Simulation summary

WMoSe3S (P3m1) by r²SCAN+rVV10 -> W 5d orbital occupancy per atom 5.0, tungsten 5d band centre (filled states only, valence band top at zero) -3.11 eV, Mo 4d orbital occupancy per atom 5.2, molybdenum 4d band centre (filled states only, valence band top at zero) -3.45 eV, Se 4p orbital occupancy per atom 4.2, selenium 4p band centre (filled states only, valence band top at zero) -3.61 eV
K2Hg2CdTe4 (C2/m) by r²SCAN+rVV10 -> Te 5s orbital occupancy per atom 1.9, tellurium 5s band centre (filled states only, valence band top at zero) -10.98 eV, Te 5p orbital occupancy per atom 5.0, tellurium 5p band centre (filled states only, valence band top at zero) -2.15 eV
HfCrIn5 (P4/mmm) by DFT-r2SCAN -> In 5p orbital occupancy per atom 2.1, occupied In 5p band center relative to the Fermi level -3.65 eV
AgCa3C (No. 2) by DFT-r2SCAN -> Ag 4d orbital occupancy per atom 9.9, occupied Ag 4d band center relative to the Fermi level -5.10 eV, C 2p orbital occupancy per atom 3.5, occupied C 2p band center relative to the Fermi level -4.65 eV
LaSiTe3 (No. 14) by r²SCAN+rVV10 -> Te 5p orbital occupancy per atom 4.4, tellurium 5p band centre (filled states only, valence band top at zero) -2.02 eV
Ni(NO3)2·4H2O (No. 2) by r²SCAN+U+rVV10 -> N 2p orbital occupancy per atom 1.8, nitrogen 2p band centre (filled states only, valence band top at zero) -7.92 eV, H 1s orbital occupancy per atom 0.4, hydrogen 1s band centre (filled states only, valence band top at zero) -7.34 eV, Ni 3d orbital occupancy per atom 8.2, nickel 3d band centre (filled states only, valence band top at zero) -2.26 eV
Lu2Te4O11 (No. 15) by DFT-r2SCAN -> Te 5p orbital occupancy per atom 1.9, tellurium 5p band centre (filled states only, valence band top at zero) -4.38 eV, O 2p orbital occupancy per atom 5.0, oxygen 2p band centre (filled states only, valence band top at zero) -2.76 eV
ordered CaIn0.8Al0.2 (No. 123) by DFT-r2SCAN -> In 5s orbital occupancy per atom 1.6, occupied In 5s band center relative to the Fermi level -5.30 eV, In 5p orbital occupancy per atom 2.7, occupied In 5p band center relative to the Fermi level -1.59 eV, Al 3p orbital occupancy per atom 2.7, occupied Al 3p band center relative to the Fermi level -1.49 eV
Ba4AsN (No. 10) by r²SCAN+rVV10 -> N 2p orbital occupancy per atom 4.7, occupied N 2p band center relative to the Fermi level -1.84 eV
CrRhP (Pnma) by DFT-r2SCAN -> Cr 3d orbital occupancy per atom 5.0, occupied Cr 3d band center relative to the Fermi level -2.33 eV, Rh 4d orbital occupancy per atom 8.2, occupied Rh 4d band center relative to the Fermi level -3.83 eV, P 3p orbital occupancy per atom 3.6, occupied P 3p band center relative to the Fermi level -5.58 eV
Al3NiY3Si2 (No. 189) by DFT-r2SCAN -> Si 3p orbital occupancy per atom 3.0, occupied Si 3p band center relative to the Fermi level -2.99 eV
UCeRa2O6 (No. 225) by r²SCAN+U -> Ce 5d orbital occupancy per atom 1.2, cerium 5d band centre (filled states only, valence band top at zero) -5.26 eV, Ce 4f orbital occupancy per atom 1.3, cerium 4f band centre (filled states only, valence band top at zero) -0.51 eV, U 6d orbital occupancy per atom 1.6, uranium 6d band centre (filled states only, valence band top at zero) -5.66 eV